Crystal	Symmetry	Method	G0W0 electron lifetime at 2 eV [fs]	Inelastic mean free path of electrons at 2 eV from one-shot GW [nm]	Inelastic mean free path of electrons at 5 eV from one-shot GW [nm]	τ<sub>h</sub> at 2 eV (G₀W₀) [fs]	G0W0 hole inelastic mean free path at 2 eV [nm]
monoclinic Bi<sub>2</sub>K<sub>5</sub>Sb<sub>2</sub>	#12	G₀W₀@r2SCAN	3.1	0.83	0.6	1.2	0.3
cubic AlAg<sub>2</sub>Sc	#225	G₀W₀@r2SCAN	7.6	1.88	0.6	5.2	4.9